Computed values

We ran GW (G0W0 from PBEsol) on monoclinic La2Si2O7 (lanthanum pyrosilicate) in #12 and found that its calculated direct gap Eg,dir is 6.980 eV.

When vacancy-ordered double perovskite Rb2SeBr6 in #225 (at 4 GPa) is calculated with hybrid DFT (HSE06), the calculated direct gap Eg,dir is 2.610 eV and the direction-averaged hole mass mh (harmonic mean) is 1.146 m0.

We ran DFT-LDA on C18H12N4 in P-1 and found that its calculated direct gap Eg,dir is 1.582 eV.

We ran GW (G0W0 from PBEsol) on tetragonal Rb2CaMgSb2 in #115 (+1% uniaxial strain along [001]) and found that its calculated direct gap Eg,dir is 1.840 eV.

When C2H9N4O4As in Cc is calculated with HSE06+D3(BJ), the calculated direct gap Eg,dir is 6.482 eV.

We ran hybrid DFT (HSE06) on rhombohedral Pb2Hg2S3Te in #160 and found that its calculated direct gap Eg,dir is 1.126 eV.

When cubic Xe (xenon) in #229 (at 4.5 GPa) is calculated with rVV10, the calculated direct gap Eg,dir is 6.149 eV. In the lab, Xe (solid, Fm-3m) at ambient pressure shows a band gap of 9.3 eV (55 K).

When triclinic C4H6N2O4 in #2 is calculated with HSE06+D3(BJ), the calculated direct gap Eg,dir is 4.813 eV.

We ran hybrid DFT (HSE06) on Sn3PbTe4 in Pm-3m and found that its calculated direct gap Eg,dir is 0.218 eV.

When triclinic PdS6Br2 in #2 is calculated with SCAN, the calculated direct gap Eg,dir is 1.282 eV.

We ran DD-RSH-CAM on orthorhombic Be2SbN3 in #36 and found that its calculated direct gap Eg,dir is 3.673 eV.

We ran DD-r2SCANH on Sr2LaNbO6 in C2/m (on the lattice of Ba2LaNbO6) and found that its calculated direct gap Eg,dir is 5.436 eV.